DFT results

monoclinic hafnia, complex of a S-on-O substitution and a Sn-on-Hf substitution, charge -1, spin 1/2, on the O site with 3 Hf at a mean 2.08 Å, about C1 symmetry, nucleus: Hf with 7 O at 2.06 to 2.20 Å, 3.88 Å from the atom with the most spin by r²SCAN on HSE06 geometries (remark: this charge is never the stable one) -> ∫(ρ↑ − ρ↓) dV over the atom's Voronoi cell 0.010 electrons
HfSiO4 in I41/amd, B on Si's site next to Ti on Hf's site, charge 0, spin 1/2, about Cs symmetry, nucleus: Hf with 8 O at 2.09 to 2.31 Å, 2.31 Å from the atom with the most spin by DD-PBE0 on HSE06 geometries (remark: a lower, rearranged state exists) -> ∫(ρ↑ − ρ↓) dV over the atom's Voronoi cell -0.009 electrons
HZO in Pc, complex of a Sc-on-Hf substitution and a H interstitial defect, polar orthorhombic phase, Hf and Zr in alternate (001) planes, charge -1, spin 1/2, about C1 symmetry, nucleus: Zr with 7 O at 2.06 to 2.30 Å, with the most spin by DD-PBE0 on HSE06 geometries (remark: this charge is never the stable one) -> ∫(ρ↑ − ρ↓) dV over the atom's Voronoi cell 0.344 electrons
wurtzite GaN in P63mc, As on N's site next to interstitial H, charge 0, spin 1/2, about Cs symmetry, nucleus: As with 4 Ga at 2.27 to 2.30 Å, part of the defect, 3.21 Å from the atom with the most spin by PBEsol on HSE06 geometries (remark: this charge is never the stable one) -> ∫(ρ↑ − ρ↓) dV over the atom's Voronoi cell 0.009 electrons
diamond-cubic Ge in Fd-3m, Ga on Ge's site next to a vacancy of Ge, at the measured lattice, charge -2, spin 1/2, about Cs symmetry, nucleus: Ga with 3 Ge at 2.43 Å, part of the defect, 3.73 Å from the atom with the most spin by PBEsol on HSE06 geometries (remark: probably depends on the cell's size; sensitive to the k-mesh) -> ∫(ρ↑ − ρ↓) dV over the atom's Voronoi cell 0.006 electrons
A-lanthana, complex of a Hf-on-La substitution and a Hf-on-La substitution, charge +1, spin 1/2, about C1 symmetry, nucleus: La with 7 O at 2.40 to 2.85 Å, 5.08 Å from the atom with the most spin by PBEsol on HSE06 geometries (remark: this charge is never the stable one) -> ∫(ρ↑ − ρ↓) dV over the atom's Voronoi cell 0.056 electrons
4H-silicon carbide in P6_3mc, Ir-on-Si substitution, 4H polytype, charge 0, spin 1/2, on the hexagonal site of Si, about Cs symmetry, nucleus: Si with 4 C at 1.86 to 1.88 Å, 3.11 Å from the atom with the most spin, mean of 2 alike by PBEsol on HSE06 geometries -> ∫(ρ↑ − ρ↓) dV over the atom's Voronoi cell 0.032 electrons
2H-aluminum nitride, Fe-on-Al substitution, charge 0, spin 5/2, about C3v symmetry, nucleus: Fe with 4 N at 1.95 to 1.97 Å, part of the defect and with the most spin by r²SCAN on HSE06 geometries -> ∫(ρ↑ − ρ↓) dV over the atom's Voronoi cell 3.985 electrons
ZB gallium arsenide, Cr-on-Ga substitution, charge 0, spin 3/2, about C3v symmetry, nucleus: Ga with 4 As at 2.44 to 2.45 Å, 4.1 Å from the atom with the most spin, mean of 3 alike by PBEsol on HSE06 geometries -> ∫(ρ↑ − ρ↓) dV over the atom's Voronoi cell 0.021 electrons
beta-gallium(III) oxide, K-on-Ga substitution, charge +1, spin 3/2, on the Ga site with 4 O at a mean 1.84 Å, about C1 symmetry, nucleus: K with 6 O at 2.22 to 3.22 Å, part of the defect, 2.22 Å from the atom with the most spin by DD-PBE0 on HSE06 geometries (remark: a lower, rearranged state exists) -> ∫(ρ↑ − ρ↓) dV over the atom's Voronoi cell 0.049 electrons
beta-Si3N4 in P63/m, Nb on Si's site, charge 0, spin 1/2, about Cs symmetry, nucleus: Si with 4 N at 1.69 to 1.77 Å, 2.97 Å from the atom with the most spin by r²SCAN on HSE06 geometries -> ∫(ρ↑ − ρ↓) dV over the atom's Voronoi cell 0.011 electrons
rutile TiO2 in P42/mnm, Fe on Ti's site, charge -1, spin 5/2, about D2h symmetry, nucleus: Fe with 6 O at 2.00 to 2.02 Å, part of the defect and with the most spin by PBEsol on HSE06 geometries -> ∫(ρ↑ − ρ↓) dV over the atom's Voronoi cell 3.947 electrons